{"compound": "SrCa3Al4O10", "space_group": "P1", "method": "PBEsol", "electron effective mass [electron masses]": 0.44}
{"compound": "Rb2TeBr2Cl2I2", "space_group": "C2/m", "method": "AM05", "remark": "doubtful", "electron effective mass [electron masses]": 0.58}
{"compound": "CuSe₂Cl", "space_group": "P2₁/c", "system": "sheet, 2 layers", "method": "rVV10", "electron effective mass [electron masses]": 1.09}
{"compound": "Li2MgSnSe3S", "space_group": "Pc", "method": "r2SCAN", "electron effective mass [electron masses]": 0.40}
{"compound": "Na2TlPO4", "space_group": "I-42m", "method": "r2SCAN", "electron effective mass [electron masses]": 0.67}
{"compound": "ZrPtSSe3", "space_group": "Pm", "method": "LDA", "remark": "doubtful", "electron effective mass [electron masses]": 0.44}
{"compound": "K₂CdGeSe₄", "space_group": "I4̄2m", "method": "PBEsol", "electron effective mass [electron masses]": 0.44}
{"compound": "K₃AgF₄", "space_group": "P6₃/mmc", "method": "r2SCAN", "electron effective mass [electron masses]": 0.55}
{"compound": "HfTeSe₄", "space_group": "P2/m", "system": "sheet, 2 layers", "method": "rVV10", "remark": "doubtful", "electron effective mass [electron masses]": 0.20}
{"compound": "SrMg2Sb2O8", "space_group": "P-3", "method": "HSE06", "electron effective mass [electron masses]": 0.47}
{"compound": "ordered CdAl₀.₅In₁.₅O₄", "space_group": "R3̄m", "method": "PBEsol", "electron effective mass [electron masses]": 0.19}
{"compound": "SrPb2O2BrCl", "space_group": "P-1", "method": "rev-vdW-DF2", "electron effective mass [electron masses]": 0.54}